Computed values

Calculations on monoclinic NbW<sub>2</sub>Mo<sub>8</sub> (C2/m) with DFT-r2SCAN yield a unit-cell parameter a of 10.01 Å, a unit cell dimension b of 3.166 Å, a c lattice constant of 11.42 Å, a density of 11.68 g/cc, a ⟨d<sub>NN</sub>⟩ of 2.726 Å and a lattice parameter β (conventional cell) of 105.3 deg.